{"compound": "a regular Si-O bond near the interface of SiO2 on Si(001)", "system": "0.5 Å into the Si from interface 1, total charge 0, reaction: Si-O + H2O → Si-OH + H-O", "method": "r²SCAN", "remark": "one path at one site in one model; only H's modes are counted, with one too many at the saddle; not checked against measurements", "zero-point energy contribution to the forward reaction barrier for hydrogen (¹H) [eV]": -0.073, "zero-point vibrational energy (ZPVE) correction to the forward barrier height, deuterium case [eV]": -0.052, "ZPE(transition state) − ZPE(final state) for hydrogen [eV]": -0.068, "zero-point energy correction to the reverse barrier for deuterium [eV]": -0.048, "zero-point energy of the products minus that of the reactants, with hydrogen [eV]": -0.005, "zero-point energy correction to the reaction energy, with deuterium [eV]": -0.004}